DFT results

The removal of one surface atom as H2O(g) on HCl-covered rutile SnO₂(110) (4.7 HCl/nm², initially bare) (surface area of 1.29 nm² per cell) was studied in HSE06//r2SCAN+rVV10 (remark: not checked against measurements; an upper bound; sensitive to the slab's thickness), where its removal energy at the easiest site found, with any ligands taken from the surface equals 1.60 eV.
Within r2SCAN+rVV10//rev-vdW-DF2, CO2 adsorbed on Si-terminated PtSi(011) (axes b < a < c) (remark: the same calculation in rev-vdW-DF2 missed its lab check) is found to have an adsorption energy, with more negative values meaning stronger binding of -0.70 eV and a formation energy relative to H₂O(g), CH₄(g) and H₂(g) of 1.62 eV.